compound & symmetry & theory & optimally tuned short-range exact-exchange fraction [%] & quadratic spread of the Wannier function used to tune the functional [Å²] \\
\hline
β-GeSe$_2$ & P2$_1$/c & an optimally tuned hybrid (PBE-based) & 34.3 & 2.19 \\
Ba3Zn5In2O11 & F-43m & an optimally tuned hybrid (PBE-based) & 23.8 & 1.92 \\
dolomite-type B$_2$O$_6$SnSr & R$\bar{3}$ & an optimally tuned hybrid (PBE-based) & 31.8 & 0.93 \\
rhombohedral cadmium gallium tin oxide (CdGa$_2$SnO$_6$) & R3 & an optimally tuned hybrid (PBE-based) & 23.5 & 1.00 \\
rock salt CaTe & - & an optimally tuned hybrid (PBE-based) & 39.5 & 2.99 \\
monoclinic copper zinc indium sulfide (Cu$_2$ZnIn$_2$S$_5$) & Cm & an optimally tuned hybrid (PBE-based) & 26.5 & 0.63 \\
stannite CdCu$_2$S$_4$Sn & I$\bar{4}$2m & an optimally tuned hybrid (PBE-based) & 26.1 & 0.79 \\
ZnBe2Se3 & Cc & an optimally tuned hybrid (PBE-based) & 36.4 & 2.57 \\
tetragonal Ag$_2$AlBS$_4$ & I$\bar{4}$ & an optimally tuned hybrid (PBE-based) & 29.2 & 2.16 \\
hexagonal tungsten nitride (WN$_2$) & P6$_4$22 & an optimally tuned hybrid (PBE-based) & 13.8 & 1.92 \\
As2TeSe2 & C2/m & an optimally tuned hybrid (PBE-based) & 19.5 & 4.27 \\
TlSe-type InTe$_2$Tl & - & an optimally tuned hybrid (PBE-based) & 25.4 & 5.61 \\
wolframite-type ScNbO4 & P2/c & an optimally tuned hybrid (PBE-based) & 23.0 & 1.12 \\
chalcopyrite AgGaSe$_2$ & - & an optimally tuned hybrid (PBE-based) & 30.7 & 2.44 \\
monoclinic PSbSnZn & Cc & an optimally tuned hybrid (PBE-based) & 23.9 & 4.89 \\
tetragonal ordered Ga$_{0.5}$Al$_{0.5}$Sb & P$\bar{4}$m2 & an optimally tuned hybrid (PBE-based) & 27.2 & 3.92 \\
Ruddlesden–Popper O$_{10}$Sr$_4$Ti$_3$ & - & an optimally tuned hybrid (PBE-based) & 24.4 & 1.29 \\
tetragonal ordered Cd$_{0.75}$Zn$_{0.25}$Te & I$\bar{4}$2m & an optimally tuned hybrid (PBE-based) & 34.2 & 3.60 \\
Ba3Ag2S4 & C2/m & an optimally tuned hybrid (PBE-based) & 32.1 & 2.57 \\
tetragonal copper cadmium gallium telluride (CuCd$_2$GaTe$_4$) & I$\bar{4}$2m & an optimally tuned hybrid (PBE-based) & 32.1 & 3.44 \\
orthorhombic magnesium mercury selenide (Mg$_2$HgSe$_3$) & Cmc2$_1$ & an optimally tuned hybrid (PBE-based) & 35.1 & 2.35 \\
triclinic S$_{28}$Si$_5$Y$_{12}$ & P1 & an optimally tuned hybrid (PBE-based) & 28.5 & 2.40 \\
monoclinic lanthanum niobium oxide (La$_2$NbO$_5$) & C2/m & an optimally tuned hybrid (PBE-based) & 20.4 & 4.84 \\
monoclinic GeNa$_2$O$_4$Zn & Pc & an optimally tuned hybrid (PBE-based) & 31.0 & 0.90 \\